amorphous InGaZnO4, O atom (bonded to 2 In, 1 Ga and 1 Zn; to 1 In, 1 Ga and 1 Zn without the defect; 3.54 Å from the defect) at interstitial H (charge -1; as a hydroxyl; nearest metals Ga at 2.4 Å, In at 2.5 Å, In at 2.7 Å, In at 2.9 Å and In at 3.1 Å) by HSE06 on r2SCAN geometries (remark: such values missed their lab check; a learned potential made the glass; metals trap two of the electrons, and in HSE06 such forms are almost never as stable as charge +1; includes a lasting rearrangement of the glass; the sign means little, as η is near 1) -> ¹⁷O quadrupolar coupling constant C_Q -3.34 MHz